W$_2$MoSi$_6$ [C2/m, no. 12], +1.5% equibiaxial strain in (001)
functional: LAK
density of states within about 0.2 eV of the Fermi level: 0.066 states/eV per atom

WReO$_6$, isolated sheet
functional: r²SCAN
remark: doubtful
density of states within about 0.2 eV of the Fermi level: 0.197 states/eV per atom

CrFeBP [Pmn2$_1$, no. 31]
functional: GGA-PBE
density of states within about 0.2 eV of the Fermi level: 0.606 states/eV per atom
spin polarisation near the Fermi level: -35.94 %
largest spin moment on one atom: 1.185 μB

La2ScRuO6 [P4/mmm], at 6 GPa
functional: r²SCAN
density of states within about 0.2 eV of the Fermi level: 0.192 states/eV per atom
spin polarisation near the Fermi level: -92.77 %